DFT results

## Nb_3 on ML 1T-HfS₂, energetically best arrangement flat on the substrate
r2SCAN+rVV10 results
minimum Nb–Nb distance within the cluster: 2.56 Å
minimum distance to surface S atoms: 2.35 Å
cluster net charge from Bader analysis: 2.21 e
Hirshfeld-partitioned net spin moment on the supported cluster: 1.0 μB
adhesion energy of the cluster to the support, without cluster relaxation energy (positive = attractive): 8.56 eV

## a 4-atom Nb cluster on TiN(111), with a full layer of NH in the places of the next N, lowest flat-lying form
r2SCAN+rVV10 results
remark: an idealized termination
minimum Nb–Nb distance within the cluster: 2.69 Å
minimum distance to surface N atoms: 2.00 Å
cluster net charge from Bader analysis: 3.93 e
Hirshfeld-partitioned net spin moment on the supported cluster: 1.1 μB
adhesion energy of the cluster to the support, without cluster relaxation energy (positive = attractive): 12.28 eV

## Nb cluster with 6 atoms on Ag(111), lowest-energy non-flat-lying structure
r2SCAN+rVV10 results
minimum Nb–Nb distance within the cluster: 2.42 Å
minimum distance to surface Ag atoms: 2.68 Å
cluster net charge from Bader analysis: 1.67 e
Hirshfeld-partitioned net spin moment on the supported cluster: 2.3 μB
adhesion energy of the cluster to the support, without cluster relaxation energy (positive = attractive): 8.85 eV

## cluster of 6 Nb atoms on bare CoSi₂(111) ending in Si-Co-Si, energetically best arrangement flat on the substrate
r2SCAN+rVV10 results
remark: the flat form isn't level
minimum Nb–Nb distance within the cluster: 2.59 Å
minimum distance to surface Si atoms: 2.50 Å
cluster net charge from Bader analysis: 3.49 e
Hirshfeld-partitioned net spin moment on the supported cluster: 2.7 μB
adhesion energy of the cluster to the support, without cluster relaxation energy (positive = attractive): 26.79 eV

## 5-atom Nb cluster on hydroxylated α-Al₂O₃(0001), with 15.3 bridging OH per nm², energetically best arrangement flat on the substrate
r2SCAN+rVV10 results
remark: may include a change of the surface itself
minimum Nb–Nb distance within the cluster: 2.21 Å
minimum distance to surface O atoms: 2.28 Å
cluster net charge from Bader analysis: 0.49 e
Hirshfeld-partitioned net spin moment on the supported cluster: 2.6 μB
adhesion energy of the cluster to the support, without cluster relaxation energy (positive = attractive): 2.99 eV